Q: What does r2SCAN+rVV10 give for Pbcm TlF(001) covered by R3̄m NaRhO₂(0001)?
A: The work of separation is 1.02 J/m², the shortest distance across is 2.16 Å and the interface dipole is -1.82 eV.

Task: estimate the DFT-HSE06 result for Pt impurity at the Er site of the Er₃Si₅(0001)/Si(111) heterointerface (1.3 × 10¹⁴ atoms per square centimeter) (remark: another sort of site lies lower; an idealized interface; the same calculation in r2SCAN failed its lab check).
Answer: energy relative to the main interface site (in place of Er, in the first atomic layer of Er3Si5) 0.00 eV, energy relative to the main interface site (as an interstitial, in the interface) -2.25 eV and energy relative to the main interface site (in place of Er, in the interior of Er3Si5) -0.16 eV

Task: estimate the r2SCAN with HSE06 band edges result for a film of crystalline MoAlN₂ on amorphous HfO₂, with 4.5 O/nm² at the interface (remark: a learned potential made the glass; doubtful).
Answer: hole barrier 3.259 eV

Task: estimate the r2SCAN+rVV10 result for P63/mmc Ti3SiC2(0001) on P-3m1 SiTe2(0001).
Answer: work of separation 3.29 J/m², shortest distance across 2.58 Å and contact potential -0.34 eV